First-principles data

* FeRuSb₄ (#10): r²SCAN magnetic moment per atom 0.00 Bohr magnetons per atom
* HfZr₂Te₃S₂ (#166): r²SCAN magnetic moment per atom 0.00 Bohr magnetons per atom
* barium selenite (#11): PBE magnetic moment per atom 0.00 Bohr magnetons per atom
* Ta₂O₄TeI (#6): r²SCAN magnetic moment per atom 0.00 Bohr magnetons per atom
* LiSrF₃ (#167): PBE0 magnetic moment per atom 0.00 Bohr magnetons per atom
* CeZrV₂Ge₂ (#11): PBE magnetic moment per atom 0.00 Bohr magnetons per atom
* BaTiF6 (R-3m): r2SCAN+U magnetic moment per atom 0.00 Bohr magnetons per atom
* La3Co2Sb3O14 (R-3m): r2SCAN+U (remark: the magnetic order is undecided) magnetic moment per atom 0.00 Bohr magnetons per atom
* Ag2LaAlS4 (I-42m): r²SCAN magnetic moment per atom 0.00 Bohr magnetons per atom
* Ho2TmNbO7 (Cm): PBE (remark: 4f moments left out) magnetic moment per atom 0.00 Bohr magnetons per atom
* K₂LiAlH₆ (#186): r²SCAN magnetic moment per atom 0.00 Bohr magnetons per atom
* CsTaSe3 (P63/mmc): HSEsol magnetic moment per atom 0.00 Bohr magnetons per atom
* Ca₂OsSi₂ (#71): r²SCAN magnetic moment per atom 0.00 Bohr magnetons per atom
* elpasolite-type Cs₂KAgF₆: PBE magnetic moment per atom 0.00 Bohr magnetons per atom
* K₂TcBr₆ (#14): r2SCAN+rVV10 magnetic moment per atom 0.00 Bohr magnetons per atom
* Cs₃TlF₆ (#14): r²SCAN magnetic moment per atom 0.00 Bohr magnetons per atom